Relaxed structures from a DFT study of Cl on Te's site at the Te core of the 30° Shockley partial in ZnTe (F-43m)

They can include metastable forms and reference structures, such as a clean host or a free molecule. Learned potentials proposed many of the starting structures, and made any amorphous part.

The defect in the dipole's cell (ClTe287Zn288, charge -1), relaxed in r2SCAN:
576
Lattice="23.1802 -21.2111 1.0321 21.8721 21.2111 -1.1864 0 0 17.2967" pbc="T T T"
Te 11.884 10.15 -0.55
Zn 29.394 11.068 -0.537
Te 29.39 13.696 -0.499
Te 16.944 6.597 -0.369
Te 24.456 6.621 -0.357
Zn 26.938 7.52 -0.429
Te 19.42 10.132 -0.371
Te 26.91 10.16 -0.44
Zn 14.397 11.017 -0.432
Zn 21.919 11.02 -0.374
Te 14.415 13.677 -0.42
Zn 24.425 14.566 -0.386
Zn 24.525 3.976 -0.282
Zn 19.443 7.481 -0.341
Te 21.928 13.669 -0.348
Zn 16.929 14.548 -0.35
Te 24.467 17.213 -0.313
Zn 19.498 18.099 -0.252
Zn 22.225 0.439 -0.09
Zn 14.743 0.332 0.027
Zn 19.896 -3.096 0.106
Zn 27.441 -3.096 0.137
Te 17.419 -3.981 0.171
Te 15.002 -7.515 0.347
Te 32.583 -3.902 0.267
Zn 32.57 -6.582 0.373
Zn 12.488 -3.08 0.352
Zn 10.015 -6.636 0.579
Te 10.011 -4.022 0.637
Zn 35.122 -3.117 0.685
Te 40.164 -4.01 0.769
Zn 5.09 -3.081 0.803
Te 42.818 -0.454 0.914
Te 5.198 -0.427 0.915
Te 35.368 -0.448 1.033
Zn 40.343 0.45 0.997
Zn 2.749 0.473 1.024
Te 40.549 3.097 1.204
Zn 5.58 3.981 1.242
Zn 35.682 4.072 1.368
Te 35.669 6.694 1.416
Zn 8.111 7.486 1.5
Zn 33.158 0.731 1.578
Te 10.735 2.973 1.605
Te 33.167 3.29 1.595
Zn 30.658 7.579 1.601
Te 30.648 10.204 1.609
Te 13.164 6.594 1.696
Te 28.191 6.647 1.729
Te 15.657 10.131 1.737
Zn 25.663 11.036 1.735
Zn 28.153 14.583 1.678
Zn 13.206 3.927 1.784
Zn 28.232 4.009 1.805
Te 20.71 6.609 1.829
Zn 15.669 7.473 1.777
Zn 23.201 7.495 1.81
Te 23.171 10.142 1.785
Zn 18.162 11.011 1.786
Te 18.179 13.663 1.809
Te 25.662 13.679 1.764
Zn 20.682 14.553 1.819
Te 18.302 3.076 1.907
Te 25.774 3.088 1.888
Zn 20.787 3.96 1.914
Te 20.734 17.203 1.894
Zn 23.236 18.111 1.861
Te 30.937 -0.444 2.044
Zn 11.206 0.281 1.995
Zn 25.935 0.446 2.044
Te 23.472 -0.454 2.087
Zn 18.509 0.431 2.107
Te 16.057 -0.471 2.189
Te 26.204 -18.092 2.27
Zn 21.177 -17.211 2.323
Te 21.164 -3.978 2.278
Te 28.732 -3.961 2.332
Zn 16.171 -3.11 2.345
Zn 23.651 -3.098 2.26
Te 21.246 -14.563 2.397
Te 28.768 -14.571 2.4
Zn 23.749 -13.675 2.377
Te 23.773 -11.025 2.399
Zn 18.773 -10.143 2.436
Zn 26.277 -10.146 2.42
Te 18.744 -7.503 2.412
Te 26.269 -7.493 2.382
Zn 21.232 -6.621 2.364
Zn 28.777 -6.621 2.436
Zn 31.251 -3.104 2.391
Zn 16.293 -13.658 2.488
Te 31.307 -11.057 2.51
Te 16.282 -11.025 2.513
Zn 13.755 -6.655 2.529
Te 13.719 -4.035 2.48
Zn 33.81 -10.159 2.627
Te 33.823 -7.489 2.565
Zn 11.28 -10.156 2.676
Te 11.266 -7.531 2.712
Zn 36.341 -6.636 2.77
Zn 8.804 -3.102 2.839
Te 6.305 -3.994 2.936
Te 36.382 -3.977 2.86
Zn 38.915 -3.114 2.935
Te 8.869 -0.473 3.058
Te 39.073 -0.458 3.139
Zn 6.449 0.49 3.078
Zn 44.079 0.458 3.079
Te 1.49 -0.442 3.163
Zn 36.606 0.471 3.308
Te 6.792 3.116 3.437
Zn 39.317 4.001 3.38
Te 36.826 3.118 3.514
Zn 34.417 7.554 3.607
Zn 9.37 3.935 3.652
Te 9.361 6.6 3.681
Te 31.91 6.731 3.744
Zn 31.893 4.113 3.808
Zn 11.879 7.465 3.834
Te 11.883 10.139 3.775
Zn 29.394 11.066 3.788
Te 29.389 13.694 3.823
Zn 26.944 7.512 3.908
Te 26.912 10.154 3.887
Zn 14.392 11.012 3.888
Te 14.417 13.67 3.898
Zn 24.419 14.566 3.935
Te 14.524 3.058 3.986
Te 29.472 3.12 3.958
Zn 17.014 3.95 4.049
Te 16.941 6.602 3.954
Te 24.46 6.616 3.972
Zn 19.44 7.483 3.984
Te 19.417 10.133 3.952
Zn 21.916 11.021 3.95
Te 21.922 13.669 3.975
Zn 16.928 14.546 3.971
Te 24.457 17.211 4.006
Te 22.056 3.081 4.09
Zn 24.536 3.97 4.059
Zn 19.497 18.096 4.065
Te 27.166 -0.456 4.218
Zn 29.609 0.488 4.161
Te 12.365 -0.501 4.319
Te 19.772 -0.454 4.281
Zn 14.799 0.427 4.338
Zn 22.239 0.437 4.25
Zn 24.941 -17.21 4.438
Te 24.922 -3.978 4.44
Zn 19.906 -3.097 4.437
Te 22.421 -18.104 4.466
Te 25.002 -14.559 4.53
Te 22.491 -7.501 4.532
Zn 24.988 -6.625 4.533
Te 17.434 -3.991 4.506
Zn 27.42 -3.096 4.467
Te 17.509 -14.565 4.637
Zn 20.002 -13.677 4.568
Zn 27.517 -13.688 4.565
Te 20.016 -11.03 4.594
Te 27.541 -11.03 4.584
Zn 22.512 -10.148 4.56
Te 30.061 -7.492 4.613
Zn 17.489 -6.629 4.581
Te 32.594 -3.893 4.598
Zn 12.458 -3.117 4.629
Zn 15.031 -10.159 4.693
Zn 30.056 -10.16 4.665
Te 15.01 -7.529 4.681
Zn 32.566 -6.563 4.699
Te 12.536 -11.028 4.818
Zn 10.02 -6.657 4.896
Te 10.004 -4.039 4.962
Zn 35.137 -3.007 5.026
Te 40.167 -4.015 5.084
Zn 5.084 -3.093 5.116
Te 42.832 -0.458 5.225
Te 5.186 -0.441 5.216
Zn 40.365 0.447 5.297
Zn 2.738 0.464 5.335
Te 35.22 -0.382 5.387
Zn 10.047 0.301 5.386
Te 40.546 3.095 5.518
Zn 5.525 3.98 5.603
Zn 35.602 4.052 5.712
Te 35.663 6.684 5.747
Te 10.595 2.965 5.812
Zn 8.111 7.467 5.845
Te 33.134 3.231 5.898
Zn 30.66 7.579 5.929
Te 30.648 10.205 5.933
Te 13.13 6.531 6.015
Zn 28.142 14.567 6.002
Zn 13.143 3.834 6.091
Te 28.199 6.63 6.06
Zn 15.635 7.443 6.098
Zn 23.2 7.491 6.134
Te 15.643 10.108 6.058
Te 23.165 10.137 6.108
Zn 18.147 10.999 6.11
Zn 25.658 11.028 6.058
Te 18.17 13.654 6.133
Te 25.651 13.669 6.086
Zn 20.672 14.548 6.142
Te 18.296 3.075 6.234
Te 25.792 3.084 6.228
Zn 20.783 3.958 6.241
Zn 28.268 3.982 6.161
Te 20.708 6.607 6.152
Te 20.724 17.199 6.218
Zn 23.227 18.103 6.182
Te 30.827 -0.459 6.282
Te 23.486 -0.451 6.432
Zn 18.51 0.431 6.427
Zn 25.961 0.44 6.399
Te 16.058 -0.462 6.502
Te 26.166 -18.099 6.603
Zn 21.168 -17.213 6.634
Te 21.165 -3.976 6.612
Zn 23.652 -3.096 6.591
Te 21.246 -14.566 6.716
Te 28.761 -14.574 6.735
Zn 23.747 -13.679 6.693
Te 23.768 -11.03 6.72
Zn 26.272 -10.154 6.737
Te 18.743 -7.503 6.746
Te 26.259 -7.505 6.702
Zn 21.232 -6.621 6.693
Te 28.709 -3.981 6.651
Zn 16.158 -3.105 6.654
Zn 31.205 -3.052 6.672
Zn 16.28 -13.665 6.817
Te 31.306 -11.068 6.846
Te 16.282 -11.028 6.845
Zn 18.771 -10.144 6.764
Zn 13.753 -6.639 6.843
Zn 28.762 -6.627 6.753
Te 13.703 -4.018 6.792
Zn 33.124 0.722 6.846
Zn 33.805 -10.158 6.945
Te 33.823 -7.488 6.886
Zn 11.282 -10.162 6.998
Te 11.271 -7.539 7.032
Zn 36.344 -6.639 7.083
Zn 8.758 -3.077 7.124
Te 36.405 -3.988 7.159
Te 6.281 -4.017 7.256
Zn 38.931 -3.112 7.255
Te 39.134 -0.465 7.442
Zn 6.474 0.385 7.382
Zn 44.07 0.453 7.401
Te 8.866 -0.52 7.512
Te 1.482 -0.45 7.482
Zn 36.642 0.388 7.53
Zn 39.297 3.984 7.696
Te 6.755 3.052 7.77
Te 36.824 3.069 7.814
Zn 34.416 7.569 7.924
Zn 9.335 3.8 7.956
Te 9.361 6.514 8.02
Zn 31.979 4.133 8.099
Te 31.914 6.751 8.077
Zn 11.86 7.449 8.139
Te 11.876 10.124 8.091
Zn 29.392 11.057 8.113
Te 29.386 13.684 8.145
Zn 26.945 7.508 8.225
Te 26.909 10.149 8.21
Zn 14.387 11.003 8.207
Te 14.413 13.662 8.219
Te 14.486 3.017 8.308
Te 29.546 3.085 8.289
Te 16.93 6.589 8.272
Te 24.458 6.613 8.296
Zn 19.43 7.474 8.303
Te 19.41 10.126 8.275
Zn 21.909 11.014 8.272
Te 21.915 13.663 8.298
Zn 16.923 14.542 8.296
Zn 24.412 14.557 8.258
Te 24.444 17.203 8.331
Te 22.046 3.08 8.42
Zn 16.972 3.932 8.362
Zn 24.53 3.966 8.381
Zn 19.495 18.095 8.395
Te 12.337 -0.55 8.495
Zn 29.703 0.408 8.506
Te 19.753 -0.448 8.617
Te 27.214 -0.449 8.578
Zn 22.226 0.437 8.581
Zn 14.735 0.347 8.66
Te 22.396 -18.107 8.788
Zn 24.901 -17.207 8.757
Te 17.418 -3.974 8.831
Te 24.929 -3.979 8.766
Zn 19.896 -3.092 8.764
Zn 27.424 -3.087 8.785
Te 24.993 -14.557 8.853
Zn 20.002 -13.685 8.889
Zn 27.505 -13.676 8.884
Te 20.02 -11.037 8.917
Te 27.539 -11.02 8.907
Zn 22.515 -10.151 8.884
Te 22.496 -7.504 8.857
Te 30.065 -7.475 8.93
Zn 17.483 -6.614 8.908
Zn 24.993 -6.625 8.856
Te 32.602 -3.862 8.891
Te 17.512 -14.578 8.957
Zn 15.03 -10.142 9.016
Zn 30.051 -10.138 8.978
Te 15.002 -7.51 9.006
Zn 32.57 -6.533 9.01
Zn 12.476 -3.087 8.986
Te 12.538 -11.012 9.148
Zn 10.018 -6.67 9.212
Te 10.011 -4.064 9.239
Zn 33.231 0.722 9.202
Zn 35.17 -3.079 9.33
Te 40.166 -4.017 9.414
Zn 5.069 -3.108 9.435
Te 5.147 -0.454 9.537
Te 42.838 -0.459 9.561
Zn 40.366 0.443 9.625
Zn 2.705 0.457 9.662
Te 35.525 -0.487 9.759
Te 40.547 3.093 9.839
Zn 5.459 3.982 9.878
Zn 35.641 4.061 9.985
Te 35.677 6.691 10.057
Zn 8.093 7.497 10.123
Te 10.709 2.94 10.207
Te 33.192 3.212 10.23
Te 13.155 6.585 10.329
Zn 30.662 7.583 10.25
Te 30.648 10.209 10.266
Zn 28.138 14.55 10.322
Zn 13.187 3.928 10.415
Zn 28.277 3.983 10.415
Te 28.201 6.632 10.379
Zn 15.666 7.468 10.419
Te 15.649 10.124 10.382
Te 23.161 10.135 10.431
Zn 18.155 11.006 10.434
Zn 25.655 11.023 10.379
Te 25.647 13.664 10.409
Te 25.8 3.087 10.544
Te 20.699 6.604 10.474
Zn 23.194 7.488 10.454
Te 18.173 13.659 10.458
Zn 20.676 14.549 10.468
Te 20.728 17.199 10.546
Zn 23.23 18.104 10.512
Te 18.261 3.078 10.562
Zn 20.758 3.955 10.564
Te 31.117 -0.357 10.655
Zn 11.224 0.254 10.653
Zn 25.963 0.443 10.714
Te 16.02 -0.456 10.849
Te 23.493 -0.451 10.755
Zn 18.483 0.435 10.764
Te 26.124 -18.104 10.922
Te 21.169 -3.976 10.931
Zn 23.657 -3.095 10.911
Zn 21.17 -17.214 10.967
Te 21.248 -14.566 11.042
Zn 23.748 -13.676 11.021
Te 23.776 -11.025 11.046
Te 26.276 -7.488 11.027
Zn 21.236 -6.62 11.014
Te 28.749 -3.946 10.965
Zn 16.16 -3.098 10.998
Zn 31.238 -2.978 10.962
Te 28.749 -14.575 11.051
Zn 16.292 -13.659 11.129
Zn 18.776 -10.142 11.084
Zn 26.279 -10.14 11.063
Te 18.748 -7.502 11.062
Zn 28.783 -6.602 11.072
Te 13.704 -4.016 11.13
Te 31.301 -11.054 11.157
Te 16.287 -11.024 11.163
Te 33.822 -7.491 11.201
Zn 13.748 -6.642 11.182
Zn 11.279 -10.152 11.327
Zn 33.809 -10.163 11.261
Te 11.262 -7.526 11.366
Zn 36.348 -6.667 11.417
Zn 8.778 -3.22 11.421
Te 36.409 -4.017 11.501
Te 8.801 -0.573 11.5
Te 6.27 -4.029 11.576
Zn 38.931 -3.125 11.589
Zn 6.387 0.426 11.694
Zn 44.073 0.455 11.738
Te 39.173 -0.473 11.81
Te 1.485 -0.449 11.825
Zn 9.084 4.079 11.829
Zn 36.734 0.483 11.876
Zn 39.342 4.004 12.022
Te 6.69 3.073 12.072
Te 36.856 3.121 12.131
Zn 34.425 7.562 12.23
Te 9.355 6.615 12.339
Zn 31.934 4.1 12.35
Te 31.924 6.723 12.394
Te 11.878 10.131 12.419
Zn 29.394 11.066 12.44
Zn 11.907 7.458 12.473
Zn 26.944 7.511 12.54
Te 26.911 10.154 12.533
Zn 14.394 10.999 12.54
Te 29.385 13.696 12.475
Te 29.512 3.119 12.605
Te 16.932 6.601 12.602
Te 24.458 6.618 12.617
Zn 19.436 7.479 12.63
Te 19.413 10.13 12.6
Zn 21.913 11.018 12.596
Te 14.419 13.656 12.554
Te 21.921 13.667 12.624
Zn 16.93 14.537 12.626
Zn 24.418 14.561 12.584
Zn 29.73 0.478 12.727
Te 14.442 3.077 12.674
Te 22.051 3.082 12.731
Zn 16.965 3.947 12.707
Zn 24.533 3.973 12.688
Te 24.457 17.208 12.657
Zn 19.504 18.091 12.726
Te 19.767 -0.452 12.928
Te 27.261 -0.44 12.881
Zn 22.235 0.439 12.898
Te 12.304 -0.441 13.007
Zn 14.789 0.456 13.011
Te 22.407 -18.106 13.122
Zn 24.919 -17.208 13.109
Te 24.945 -3.967 13.087
Zn 19.905 -3.095 13.085
Zn 27.445 -3.084 13.094
Te 24.995 -14.558 13.182
Zn 20.013 -13.674 13.214
Zn 27.505 -13.679 13.211
Te 20.025 -11.027 13.241
Te 27.539 -11.024 13.233
Zn 22.52 -10.142 13.207
Te 22.504 -7.495 13.179
Zn 17.49 -6.626 13.227
Zn 25.001 -6.615 13.177
Te 17.431 -3.988 13.152
Te 32.581 -3.886 13.209
Te 17.522 -14.563 13.279
Zn 15.033 -10.154 13.336
Zn 30.054 -10.155 13.312
Te 15.009 -7.523 13.328
Te 30.063 -7.486 13.255
Zn 32.569 -6.564 13.333
Zn 12.444 -3.087 13.269
Te 12.538 -11.019 13.47
Zn 10.016 -6.655 13.55
Te 9.984 -4.024 13.608
Zn 35.118 -3.132 13.643
Te 40.172 -4.021 13.746
Zn 5.085 -3.108 13.768
Te 5.194 -0.45 13.878
Te 42.854 -0.463 13.904
Zn 9.805 -0.302 13.863
Te 35.391 -0.458 13.992
Zn 40.395 0.45 13.978
Zn 2.739 0.463 13.991
Te 40.56 3.098 14.173
Zn 5.532 3.995 14.302
Zn 35.695 4.078 14.313
Te 35.674 6.699 14.381
Zn 33.177 0.73 14.472
Te 33.182 3.288 14.548
Zn 8.091 7.469 14.521
Zn 30.666 7.574 14.565
Te 30.651 10.202 14.586
Te 13.147 6.584 14.68
Te 28.198 6.643 14.703
Te 15.652 10.121 14.714
Zn 25.66 11.034 14.702
Te 25.657 13.676 14.734
Zn 28.147 14.576 14.655
Cl 10.881 3.283 14.838
Zn 28.25 4.003 14.751
Te 20.707 6.61 14.798
Zn 15.662 7.463 14.755
Zn 23.199 7.496 14.776
Te 23.168 10.142 14.755
Zn 18.159 11.004 14.762
Te 18.178 13.658 14.787
Zn 20.682 14.549 14.796
Zn 23.241 18.107 14.841
Te 18.289 3.077 14.872
Te 25.789 3.089 14.862
Zn 13.212 3.926 14.861
Zn 20.778 3.963 14.876
Te 20.737 17.2 14.875
Te 30.96 -0.436 15.006
Zn 25.984 0.447 15.019
Te 16.047 -0.463 15.15
Te 23.507 -0.447 15.069
Zn 18.5 0.433 15.067
Zn 23.664 -3.092 15.233
Te 26.178 -18.099 15.263
Zn 21.183 -17.209 15.298
Zn 23.75 -13.671 15.349
Zn 21.239 -6.618 15.337
Te 21.175 -3.973 15.255
Te 28.741 -3.956 15.294
Zn 16.148 -3.111 15.297
Zn 31.26 -3.093 15.33
Te 21.251 -14.562 15.369
Te 28.752 -14.568 15.386
Te 23.775 -11.022 15.37
Zn 18.778 -10.141 15.409
Zn 26.278 -10.141 15.388
Te 18.75 -7.5 15.388
Te 26.273 -7.489 15.351
Zn 28.78 -6.615 15.397
Te 13.687 -4.007 15.433
Zn 16.299 -13.658 15.455
Te 31.307 -11.069 15.493
Te 16.288 -11.024 15.488
Te 33.821 -7.491 15.528
Zn 13.749 -6.63 15.486
Zn 33.809 -10.162 15.594
Zn 11.28 -10.149 15.646
Te 11.264 -7.522 15.691
Zn 36.344 -6.655 15.738
Te 36.393 -3.993 15.818
Zn 8.765 -3.068 15.819
Te 6.29 -4.002 15.913
Zn 38.926 -3.123 15.907
Zn 6.473 0.41 16.039
Te 39.099 -0.463 16.11
Te 1.506 -0.446 16.15
Zn 44.093 0.456 16.072
Te 8.886 -0.469 16.184
Zn 36.652 0.492 16.18
Zn 39.345 4.004 16.35
Te 6.888 3.072 16.389
Te 36.845 3.121 16.465
Zn 34.427 7.563 16.566
Zn 9.492 3.857 16.699
Zn 31.899 4.11 16.733
Te 9.389 6.546 16.669
Te 31.922 6.725 16.719
Zn 11.883 7.486 16.817
Te 29.488 3.122 16.935
Te 14.531 3.017 16.993
Zn 17.008 3.942 17.02
Zn 29.68 0.496 17.148
Te 22.048 3.083 17.052
Te 12.347 -0.551 17.15
Te 19.757 -0.451 17.245
Te 27.233 -0.449 17.21
Te 22.417 -18.104 17.449
Zn 24.928 -17.208 17.431
Te 24.941 -3.971 17.413
Te 24.996 -14.556 17.506
Zn 20.011 -13.675 17.54
Zn 27.504 -13.673 17.549
Zn 22.519 -10.144 17.534
Te 22.501 -7.497 17.504
Zn 25 -6.62 17.504
Te 17.516 -14.564 17.607
Te 20.023 -11.029 17.565
Te 27.538 -11.019 17.557
Zn 30.052 -10.147 17.635
Te 30.059 -7.482 17.582
Zn 17.484 -6.621 17.55
Zn 15.031 -10.147 17.658
Te 12.536 -11.02 17.79
